Simulation summary

formula; space group; system; theory; remark; result; experimental value
Cu3Au-type Mn₃Pt; -; -; WC; -; "DOS within ~0.4 eV of EF 1.350 states/eV per atom; spin polarization near the Fermi level -15.78 %; highest spin moment of any atom 3.567 μB"; ordered moment = 3 μB (cubic, for Mn, 77 K)
(101̄0) Al₃FeSn₂Y₃ surface; P6̄2m, no. 189; t_film = 6.2 Å; HSE06; -; WF 3.74 eV; -
CaF2-type platinum dialuminide; -; As replacing Pt, substituted fraction x = 1/16; r2SCAN; -; "a-axis length 5.915 Å; mean distance between the dopant and its 8 nearest neighbours 2.691 Å; relative change in volume per atom 0.558 %"; -
BrI₂NbO; C2, no. 5; neutral O vacancy defect, 30-atom supercell; r2SCAN+D3(BJ); -; total spin moment ms of the cell 2 μB; -
Pd₄W; I4/m, no. 87; -; MACE-MPA-0 (machine-learned potential); -; "elastic stiffness c44 125.8 GPa; Poisson's ratio (Voigt–Reuss–Hill average) 0.324; longitudinal wave speed cL in a polycrystal 4.956 km/s; vt (polycrystal) 2.530 km/s; Debye temperature (elastic) 340.3 K"; -
Ag₄Cu₅; -; thin (001)-oriented layer, film thickness ~12 Å, {531}-oriented with respect to the parent cubic axes, Pt in place of the outermost Ag; HSE03; -; WF 4.78 eV; -
Hf₂Te₆V; P1̄, no. 2; In replacing vanadium, substituted fraction x = 1/4; PET-OMat-S (machine-learned potential); doubtful: it includes the strain energy of another functional's geometry; ΔE_sub 0.70 eV; -
(010) Mo₄TaTi surface; Cmmm, no. 65; t_film = 19.1 Å; r2SCAN+SOC; doubtful: it includes the strain energy of another functional's geometry; specific surface energy 4.05 J m⁻²; -
(001) B₃Nb₂ surface; Cmcm, no. 63; t_film = 4.7 Å; PET-OMat-S (machine-learned potential); -; specific surface energy 3.16 J m⁻²; -
AlAsCaO; P6₃mc, no. 186; -; SevenNet-l3i5 (machine-learned potential); -; "elastic stiffness c44 24.43 GPa; Poisson's ratio (Voigt–Reuss–Hill average) 0.286; longitudinal wave speed cL in a polycrystal 5.172 km/s; vt (polycrystal) 2.832 km/s; Debye temperature (elastic) 352.1 K"; -
FeMnSi; P3m1, no. 156; neutral Fe vacancy defect (next to 2 Mn and 6 Si), 36-atom supercell; PBEsol+DMFT; not the ground state; "largest local d moment surviving at long times in the paramagnet 2.510 μB; maximum short-time (τ = 0) d-shell moment 2.919 μB"; -
Mo₂S₄V; P1̄, no. 2; Cr replacing Mo, substituted fraction x = 1/8; r2SCAN; doubtful: the cells may differ in a second way, such as a distortion that only some of them made, so their differences needn't come from the stated change; "DOS within ~0.4 eV of EF 0.344 states/eV per atom; highest spin moment of any atom 2.031 μB"; -
TaPd2Au; Fmmm; -; BEEF-vdW; -; DOS within ~0.4 eV of EF 0.635 states/eV per atom; -
Mn₂Sb₂Sr; P3̄m1, no. 164; Si replacing Sb, substituted fraction x = 1/12; GAM; doubtful: it includes the strain energy of another functional's geometry; ΔE_sub 1.04 eV; -
Cu₂F₂OSeSr₂; P4mm, no. 99; -; HSE06; -; cell volume per atom 16.2 Å³/atom; -
Co₂IrPt; P4/nmm, no. 129; -; MACE-MPA-0 (machine-learned potential); -; "Hill-averaged shear modulus GH 120.7 GPa; polycrystalline Young's modulus (Hill) 313.2 GPa; elastic stiffness c11 366.5 GPa; elastic stiffness c12 202.6 GPa; elastic stiffness c13 201.9 GPa; elastic stiffness c33 371.8 GPa"; -